{"compound": "CoCl₂(10-14) with one added CoCl₂ unit", "system": "reaction Co(THF)* + THF(g) → Co(THF)2* at the added Co atom (originally bonded to 4 Cl), lateral cell area of 1.49 nm²", "method": "rev-vdW-DF2//r2SCAN+rVV10", "remark": "not checked against measurements; its electronic state is in doubt", "ΔE_uptake of the ligand [eV]": -0.77}
{"compound": "bond scission in MoF₄* yielding MoF₃* + F* on Si-terminated Mo₃Si(110) after adsorption of an additional 17.7 Si atoms nm⁻²", "system": "simulation cell of 1.35 nm² in the surface plane", "method": "harmonic transition-state theory on optB88-vdW//rev-vdW-DF2", "remark": "the same calculation in rev-vdW-DF2 missed its lab check on clean surfaces' barriers; an adsorbed state may be short-lived; the surface itself rearranges; the search may have missed a lower arrangement of the layer; no saddle, as the path falls straight to the products", "log10 of the reverse rate constant in s⁻¹ at 300 °C, per site at unit coverages": 2.0}
{"compound": "4H-carborundum", "space_group": "P6₃mc", "system": "defect pair of Al on the Si site and H in an interstitial position (Al_Si–Hᵢ), Si(k) site, total magnetization 1 μ_B (q = -1) and 0 μ_B (q = -2)", "method": "DD-r2SCAN + one-dimensional multiphonon theory with HSE06 coupling", "remark": "one charge is never the lowest (negative U); the pair isn't bound at some charges; such values missed their lab check badly, and real capture can be far faster", "direct MPE electron capture cross section at room temperature (initial charge -1) [cm²]": 1.2e-18}
{"compound": "zinc-blende gallium(III) phosphide", "space_group": "F-43m", "system": "Cr on the Ga site (CrGa), -2 charge state, S = 5/2, nearly tetrahedral (Td) symmetry", "method": "HSE06", "total spin population on the Cr atoms [electrons]": 4.26, "total spin population on the Ga atoms [electrons]": 0.38, "total spin population on the P atoms [electrons]": 0.36}